Computed values

Task: estimate the HSE result for AgLa₃GeS₇ [P6₃].
Answer: total magnetic moment per atom 0.0 μB per atom

Task: estimate the GGA-PBE result for lutetium cobalt phosphide (LuCo₂P) [Cmcm].
Answer: volume 14 Å3/atom